Crystal	Case	Functional	Remark	Average interatomic distance in the bonds that stretch [Å]	Longitudinal Cartesian force constant between the bonded atoms [eV/Å²]
(101) surface of α-cristobalite SiO₂ with 4.9 Q³ silanols/nm²	band of the Si-H stretch of SiH2 bonded to N and O (2 modes per cell) at the reacting site after the step O-SiMe3* + SiH2(NEt2)2 → O-SiH2(NEt2)* + SiMe3(NEt2) (earlier: SiMe3(NMe2) binds at O-H and loses NMe2 as HNMe2), cell covering 1.6 square nanometres	r²SCAN+rVV10	the product may have lower forms	1.482	16.6